Computed values

* RbKPb2I6 [P4/mmm]: DFT (PBEsol) mean electron mass 0.15 m_e
* O6PbSc2Zr [I-42m]: DFT (PBEsol) mean electron mass 1.52 m_e